DFT results

With PBE, we obtain for elpasolite K2NaYF6 an enthalpy of formation of -3.30 eV per atom. Calculations on rhombohedral Be4OF6 [R3] with PBE yield an enthalpy of formation of -3.09 eV per atom. Calculations on tetragonal Tl2TeBr6 [P4/mnc] with PBE yield an enthalpy of formation of -0.62 eV per atom. Calculations on monoclinic Er2Si2O7 [C2/m] with r²SCAN yield an enthalpy of formation of -3.55 eV per atom. With r2SCAN+rVV10, we obtain for monoclinic AuBr3 [P2_1/c] an enthalpy of formation of -0.16 eV per atom. Experimentally, AuBr3 (P21/c) has a formation enthalpy of -53.26 kJ/mol, or -0.138 eV/atom (298 K). With HSEsol, we obtain for CsLaBr4 [R-3m] an enthalpy of formation of -2.13 eV per atom. With r2SCAN+rVV10, we obtain for tetragonal CaPb2Br2F4 [P4mm] an enthalpy of formation of -2.49 eV per atom. Calculations on Al2(CN2)3 [C2/m] with PBE yield an enthalpy of formation of -0.36 eV per atom. Calculations on rhombohedral NaSiB3 [R-3m] with PBE yield an enthalpy of formation of -0.10 eV per atom. Calculations on rhombohedral LiSnCl3 [R3c] with r2SCAN+rVV10 yield an enthalpy of formation of -1.56 eV per atom. Calculations on triclinic LiMnH2F6 [P1] with r2SCAN+rVV10 yield an enthalpy of formation of -2.42 eV per atom. With PBE, we obtain for LaIr3B2 [P6/mmm] an enthalpy of formation of -0.63 eV per atom. Calculations on Na4CO4 [I-42m] with r²SCAN yield an enthalpy of formation of -1.55 eV per atom. With r2SCAN+U+rVV10, we obtain for cubic Mn2Ge3O8 [P4_332] an enthalpy of formation of -1.96 eV per atom. With r2SCAN+U, we obtain for monoclinic Cs3Fe2O3F3 [Cm] an enthalpy of formation of -2.25 eV per atom. Calculations on Li5CuO3 [P2/m] with r2SCANh yield an enthalpy of formation of -1.68 eV per atom. With r2SCAN+U, we obtain for monoclinic Li4Fe4MoO10 [C2/m] an enthalpy of formation of -1.91 eV per atom. Calculations on monoclinic Na2Mn3(AsO4)3 [C2/c] with r2SCAN+U yield an enthalpy of formation of -1.86 eV per atom. Calculations on orthorhombic LiVF3 [Fddd] with r2SCAN+rVV10 yield an enthalpy of formation of -3.04 eV per atom. Calculations on rhombohedral Cs3RbSn4 [R3m] with r²SCAN yield an enthalpy of formation of -0.24 eV per atom. With r²SCAN, we obtain for tetragonal SrNi4Si4 [I4/m] an enthalpy of formation of -0.50 eV per atom. Calculations on VMo3O6 [R-3] with r2SCAN+U yield an enthalpy of formation of -2.07 eV per atom. Calculations on trigonal Pa3UN6 [P3m1] with PBE yield an enthalpy of formation of -1.56 eV per atom. With r²SCAN, we obtain for orthorhombic Ta5Nb6Re3Os4 [Cmmm] an enthalpy of formation of -0.35 eV per atom.